Calculated properties

When Sr₂MgCrO₆ (I4/m) is calculated with M06-SX, the calculated minimum direct energy gap is 1.794 eV.
We ran WC on Na₂Mg₂PSb (P4mm) and found that its calculated minimum direct energy gap is 0.862 eV.
We ran DFT-PBEsol on Ca₆SeTeS₄ (C2) (remark: doubtful) and found that its conduction-band effective mass is 0.39 m_e.
When anatase TiO2 (I41/amd) is calculated with GFN1-xTB (tight binding), the wavenumber of the lowest-lying optical phonon at the Brillouin zone centre (negative if imaginary) is -75.34 cm⁻¹.
We ran MACE-MPA-0 (machine-learned potential) on La₂GaAl₂Sn (Amm2) and found that its cell volume per atom is 25.7 Å3/atom.
When Ba3SiS4O (R3m) is calculated with DFT-PBEsol, the c33 is 49.78 GPa, the c44 is 14.48 GPa, the Poisson's ratio (Voigt–Reuss–Hill average) is 0.343, the polycrystalline P-wave velocity is 4.043 km/s, the isotropic aggregate VS is 1.977 km/s and the elastic Debye temperature θD is 220.3 K.
When TlAlPAs (Cc) is calculated with DFT-HSE06, the heat of formation is -0.28 eV/atom.
We ran PET-MAD-S 1.6 (machine-learned potential) on LaTiPt₂Ga (I-4m2) and found that its compression modulus is 120 GPa.
When Mg₅S₂SeTe₂ (R3m) is calculated with DFT-HSE06, the cell volume per atom is 27.5 Å3/atom.
When NiAs-type TiS (-1.2% axial strain in the [1-100] direction) is calculated with DFT-r2SCAN, the wavenumber of the lowest-lying optical phonon at the Brillouin zone centre (negative if imaginary) is 243.5 cm⁻¹.
We ran B1WC on NdTeF (Cmme) and found that its maximum site-projected spin moment is 2.887 μ_B.
We ran HSE12s on CaCdCu4O6 (Pmm2) (+3% biaxial strain in the (100) plane, other dimensions held) and found that its D(E) averaged from about 0.4 eV below to about 0.4 eV above EF is 0.216 states/eV per atom, its E(ε) − E(0) is 10.38 meV per atom and its average in-plane normal stress (+ tensile, − compressive) is 4.460 GPa.
When CaMgRh2N2 (P4/mmm) is calculated with HSE12s, the c33 is 731.2 GPa, the c44 is 38.13 GPa, the Poisson's ratio (Voigt–Reuss–Hill average) is 0.349, the polycrystalline P-wave velocity is 5.590 km/s, the isotropic aggregate VS is 2.693 km/s and the elastic Debye temperature θD is 369.7 K.
We ran HSE03 on Sn₂Pb₃Se₆ (C2) and found that its calculated minimum direct energy gap is 0.711 eV.
When Sc₃GeTe₂ (Immm) is calculated with N12, the cell volume per atom is 22.6 Å3/atom.
When ordered Ba₀.₂₅Sr₀.₇₅O (Pm-3m) is calculated with rigid-ion Morse (force field), the wavenumber of the lowest-lying optical phonon at the Brillouin zone centre (negative if imaginary) is 78.25 cm⁻¹.
We ran DFT-PBEsol on ordered OsSi₀.₇₅Ge₀.₂₅ (R3) (keeping the V₄Si₃Ge lattice) (remark: without LO-TO splitting) and found that its highest-frequency Γ mode without LO–TO splitting is 479 cm⁻¹.
When Mg2La3Ag (P4/mmm) is calculated with DFT-r2SCAN, the heat of formation is -0.17 eV/atom.
We ran DFT-PBEsol on TiCuRhGa (I-4m2) (on the lattice of TiIrRhGa) and found that its D(E) averaged from about 0.2 eV below to about 0.2 eV above EF is 0.989 states/eV per atom, its mean Fermi velocity ⟨vF⟩ is 1.699 10⁵ m/s, its direction-averaged Drude plasma frequency is 2.656 eV, its unscreened plasma energy in the basal plane is 2.688 eV, its c-axis Drude plasma frequency is 2.590 eV and its bulk resistivity × MFP, directional mean is 14.63 10⁻¹⁶ Ω m².
We ran DFT-HSE06 on MnSnN₂ (I-42d) (keeping the ZnSnN₂ lattice) and found that its maximum site-projected spin moment is 4.202 μ_B.
Experiment gives CdS0.6Te0.4 (alloy) an optical gap of 1.54 eV (film, direct allowed transition, Tauc plot). When ordered CdS₀.₆Te₀.₄ (I-4m2) is calculated with r²SCANh, the calculated band gap is 1.43 eV.
When NbNiSi (P4/nmm) is calculated with DFT-r2SCAN, the phonon-induced electrical resistivity parallel to the basal plane at 300 K is 35.47 μΩ·cm, the phonon-limited electrical resistivity ρc at 300 K is 14.30 μΩ·cm, the electron-phonon interaction constant lambda is 0.372 and the electron mean free path (EMFP) at 300 K is 4.647 nm.
We ran DFT-HSE06 on FePtNi (I4mm) (remark: doubtful: it relaxed to a cell whose proportions differ from the given one's by over 8%) and found that its D(E) averaged from about 0.2 eV below to about 0.2 eV above EF is 0.268 states/eV per atom, its spin polarization near the Fermi level is -30.26 % and its maximum site-projected spin moment is 3.535 μ_B.
We ran GFN1-xTB (tight binding) on Ga4AlP4Sb (Imm2) (-3% biaxial strain in the (001) plane) and found that its E(ε) − E(0) is 13.96 meV per atom and its average in-plane normal stress (+ tensile, − compressive) is -3.344 GPa.
When MgCdSi₂As₄ (I-4) (-2.4% axial strain in the [110] direction) is calculated with DFT-HSE06, the calculated band gap is 1.97 eV.
When NaInP₂Se₃S₃ (P1) (keeping the NaAlP₂Se₃S₃ lattice) is calculated with rVV10 (remark: without LO-TO splitting), the highest-frequency Γ mode without LO–TO splitting is 534 cm⁻¹.
When ZrTaSnS6 (P3m1) is calculated with HSE06+D3(BJ), the D(E) averaged from about 0.2 eV below to about 0.2 eV above EF is 0.223 states/eV per atom, the GH is 32.88 GPa, the VRH-averaged elastic modulus E is 80.55 GPa, the c11 is 156.0 GPa, the c12 is 39.38 GPa and the c13 is 13.80 GPa.
We ran PBEsol+D3 on ZnSb₂Te (R3m) and found that its cell volume per atom is 29.6 Å3/atom.
We ran SOGGA on SnZrCl₆ (R-3) (ε = +1.6% along [0001], all other strain components zero) and found that its wavenumber of the lowest-lying optical phonon at the Brillouin zone centre (negative if imaginary) is 51.17 cm⁻¹.
When In₆SbAs₅ (Cm) is calculated with PET-MAD-S 1.6 (machine-learned potential), the GH is 23.58 GPa, the VRH-averaged elastic modulus E is 60.76 GPa, the Poisson's ratio (Voigt–Reuss–Hill average) is 0.288, the HV (empirical estimate) is 3.561 GPa, the polycrystalline P-wave velocity is 3.800 km/s and the isotropic aggregate VS is 2.073 km/s.
When In₄S₂Te₃Se (P1) ((010)-plane biaxial strain: -2%) is calculated with DFT-r2SCAN, the cell volume per atom is 32.1 Å3/atom.
We ran DFT-PBEsol on Al5P3As2 (R3m) (+2.4% biaxial strain in the (0001) plane) and found that its E(ε) − E(0) is 12.78 meV per atom and its average in-plane normal stress (+ tensile, − compressive) is 3.908 GPa.